LaTaSi3, (11-20) film, about 9 Å thick (on the ordered crystal's own axes), with Ga for the outermost Si
functional: HSE06
work function: 4.31 eV